r²SCAN predicts that an O atom (bonded to 2 In and 1 Ga; to 3 In and 1 Ga without the defect; 3.08 Å from the defect) at an O vacancy holding one H (charge +1; as H on metal; the missing O was bonded to 1 In, 2 Ga and 1 Zn; nearest metals Ga at 1.8 Å, Zn at 1.8 Å, In at 2.2 Å, Ga at 2.9 Å and In at 3.7 Å) in amorphous phase of In-Ga-Zn-O with 2:1:1 cation stoichiometry (remark: such values missed their lab check; a learned potential made the glass) has a ¹⁷O C_Q of 5.60 MHz and an asymmetry η$_{Q}$ of the quadrupole coupling tensor of 0.32.

HSE06 on r2SCAN geometries predicts that an O atom (bonded to 1 In and 2 Ga; 3.85 Å from the defect) at an O vacancy (charge +2; the missing O was bonded to 2 Ga and 1 Zn; nearest metals Ga at 1.9 Å, Zn at 2.1 Å, Ga at 2.6 Å, Ga at 3.4 Å and Ga at 3.4 Å) in amorphous phase of In-Ga-Zn-O with 1:4:1 cation stoichiometry (remark: such values missed their lab check; a learned potential made the glass; includes a lasting rearrangement of the glass) has a ¹⁷O C_Q of 5.04 MHz.

HSE06 on r2SCAN geometries predicts that an O atom (bonded to 1 In and 2 Ga; 3.41 Å from the defect) at an O vacancy with one H 3.1 Å away (charge -1; as H on metal; the missing O was bonded to 2 Ga and 1 Zn; the metals nearest to the vacant site are In at 1.8 Å, Zn at 2.1 Å, Ga at 2.7 Å, In at 3.0 Å and Ga at 3.1 Å) in amorphous phase of In-Ga-Zn-O with 1:1:2 cation stoichiometry (remark: such values missed their lab check; a learned potential made the glass; it may ionize in a larger cell; metals trap two of the electrons, and in HSE06 such forms are almost never as stable as charge +1) has a ¹⁷O C_Q of -3.52 MHz.

HSE06 on r2SCAN geometries predicts that an O atom (bonded to 4 In at 2.09 to 2.15 Å) in amorphous phase of In-Ga-Zn-O with 4:1:1 cation stoichiometry (non-defective cell, melt-quench realization 7) (remark: such values missed their lab check; a learned potential made the glass) has a ¹⁷O C_Q of 1.71 MHz.

HSE06 on r2SCAN geometries predicts that an O atom (bonded to 1 In, 1 Ga and 1 Zn; to 1 In, 1 Ga and 2 Zn without the defect; 2.77 Å from the defect) at an O vacancy holding one H (charge +1; as H on metal; the missing O was bonded to 1 In, 2 Ga and 1 Zn; nearest metals Ga at 1.8 Å, In at 2.0 Å, Ga at 2.6 Å, Zn at 3.1 Å and Ga at 3.2 Å) in amorphous In-Ga-Zn oxide (In:Ga:Zn = 3:2:1) (remark: such values missed their lab check; a learned potential made the glass) has a ¹⁷O C_Q of 5.13 MHz.

HSE06 on r2SCAN geometries predicts that an O atom (bonded to 4 Zn at 1.95 to 2.09 Å) in amorphous phase of In-Ga-Zn-O with 1:3:6 cation stoichiometry (non-defective cell, melt-quench realization 5) (remark: such values missed their lab check; a learned potential made the glass) has a ¹⁷O C_Q of 1.72 MHz.

LAK on r2SCAN geometries gives an O atom (bonded to 1 Ga and 2 Zn; 2.99 Å from the defect) at interstitial H (charge +1; as a hydroxyl; nearest metals Ga at 2.3 Å, Zn at 2.4 Å, Ga at 2.5 Å, Ga at 2.5 Å and Zn at 2.6 Å) in amorphous Ga-Zn oxide (Ga:Zn = 2:1) (remark: such values missed their lab check; a learned potential made the glass) a ¹⁷O C_Q of 2.61 MHz.

LAK on r2SCAN geometries gives an O atom (bonded to 1 Ga and 3 Zn; 2.72 Å from the defect) at an O vacancy holding one H (charge -1; as H on metal; the missing O was bonded to 1 Ga and 3 Zn; nearest metals Zn at 1.6 Å, Zn at 2.2 Å, Zn at 2.2 Å, Ga at 2.3 Å and Zn at 3.3 Å) in non-crystalline Ga-Zn oxide of metal composition Ga:Zn = 1:5 (remark: such values missed their lab check; a learned potential made the glass; it may ionize in a larger cell; metals trap two of the electrons, and in HSE06 such forms are almost never as stable as charge +1; the sign means little, as η is near 1) a ¹⁷O C_Q of -2.98 MHz.

HSE06 on r2SCAN geometries predicts that an O atom (bonded to 3 Ga at 1.85 to 1.91 Å) in Ga$_{2}$O$_{3}$ in the amorphous phase (non-defective cell, melt-quench realization 8) (remark: such values missed their lab check; a learned potential made the glass) has a ¹⁷O C_Q of 4.94 MHz.

r²SCAN gives an O atom (bonded to 3 In and 1 Zn; 2.75 Å from the defect) at interstitial H (charge -1; as H on metal; nearest metals In at 1.9 Å, In at 2.0 Å, In at 3.0 Å, Zn at 3.5 Å and Zn at 3.6 Å) in amorphous In-Ga-Zn oxide (In:Ga:Zn = 2:1:3) (remark: such values missed their lab check; a learned potential made the glass; usually not the lowest form at this charge; includes a lasting rearrangement of the glass; the sign means little, as η is near 1) a ¹⁷O C_Q of -4.52 MHz and an asymmetry η$_{Q}$ of the quadrupole coupling tensor of 0.93.

r²SCAN gives an O atom (bonded to 2 In and 2 Zn at 2.07 to 2.40 Å) in non-crystalline In-Zn oxide of metal composition In:Zn = 1:5 (non-defective cell, melt-quench realization 5) (remark: such values missed their lab check; a learned potential made the glass) a ¹⁷O C_Q of 4.25 MHz and an asymmetry η$_{Q}$ of the quadrupole coupling tensor of 0.51.

LAK on r2SCAN geometries gives an O atom (bonded to 2 In and 1 Zn; 2.10 Å from the defect) at interstitial H (charge -1; as a hydroxyl; nearest metals Zn at 2.4 Å, Zn at 2.5 Å, Zn at 2.5 Å, Zn at 2.6 Å and In at 3.0 Å) in non-crystalline In-Zn oxide of metal composition In:Zn = 2:1 (remark: such values missed their lab check; a learned potential made the glass; it may ionize in a larger cell; metals trap two of the electrons, and in HSE06 such forms are almost never as stable as charge +1) a ¹⁷O C_Q of 3.94 MHz.